Simulation summary

With HSE, we obtain for Ag replacing Zn (Ag(Zn)) in wurtzite ZnO (charge 0, spin 1/2, about C3v symmetry, nucleus: Zn with 4 O at 1.94 to 1.98 Å, 3.3 Å from the atom with the most spin, mean of 6 alike) (remark: the isotropic part lacks core polarization) a ⁶⁷Zn isotropic hyperfine interaction A_iso of -1.55 MHz and a Zn-67 anisotropic HFCC A_dip (A∥ = A_iso + 2A_dip) of -0.10 MHz.
With DD-PBE0 on HSE06 geometries, we obtain for the complex formed by Sn replacing In and Zn on the Ga site (Sn(In)–Zn(Ga)) in monoclinic indium gallium zinc oxide (InGaZnO4) (space group #10) (Ga and Zn ordered in rows, charge +1, spin 1/2, on the In site with 6 O at a mean 2.19 Å, about Cs symmetry, nucleus: Zn with 5 O at 1.96 to 2.19 Å, 2.07 Å from the atom with the most spin, mean of 2 alike) (remark: the isotropic part lacks core polarization) a ⁶⁷Zn isotropic hyperfine interaction A_iso of -11.3 MHz and a Zn-67 anisotropic HFCC A_dip (A∥ = A_iso + 2A_dip) of -0.58 MHz.
Calculations on the complex formed by a substitutional Zn atom and the vacancy (Zn(Si)–v(Si)) in c-Si (charge -2, spin 1, about C3v symmetry, nucleus: Zn with 3 Si at 2.38 Å, part of the defect, 3.58 Å from the atom with the most spin) with DD-PBE0 on HSE06 geometries (remark: the isotropic part lacks core polarization) yield a ⁶⁷Zn isotropic hyperfine interaction A_iso of -5.87 MHz and a Zn-67 anisotropic HFCC A_dip (A∥ = A_iso + 2A_dip) of -0.65 MHz.